Computed values

gaseous RhCp(C2H4)(CO)⁺, doublet, cation of: carbonyl(cyclopentadienyl)(ethylene)rhodium; ωB97X-D3(BJ); Hirshfeld spin population on the ethylene ligand: 0.08; spin population (Hirshfeld) of coordinated CO: 0.06